PET-OMat-S (machine-learned potential) run on BaGdS2 (R-3m, rhombohedral) finished: lowest optical phonon at the zone centre (negative if imaginary) = 85.39 cm⁻¹
r2SCAN+D3(BJ) run on TiTa2VS8 (P2/m, monoclinic) finished: formation energy = -1.3 eV/atom
WC run on Sc3CoIn (P63/mmc) (remark: doubtful: it includes the strain energy of another functional's geometry) finished: formation energy = -0.4 eV/atom
r²SCAN run on Ta2Nb2C5 (Cm, monoclinic), +2.4% (001) biaxial strain, out-of-plane dimension fixed finished: calculated band gap = 0.0 eV
GGA-PBEsol run on Mn3MoO6 (R-3, rhombohedral) finished: volume = 11 Å³/atom
GGA-PBEsol run on Ta5Co (P4/mmm, tetragonal) (remark: without LO-TO splitting) finished: highest zone-center phonon = 203 cm-1
r²SCAN run on Au7AgCoSn3 (Imm2) finished: largest spin moment on one atom = 1.954 μB
HSE06 run on MgC2 (P4_2/mnm, tetragonal), biaxially strained by +0.8% in the (001) plane finished: volume = 13 Å³/atom